1. C15 TiCo$_{2}$ (Fd-3m): PET-OMat-S (machine-learned potential) ΔE$_{f}$ -0.3 eV/atom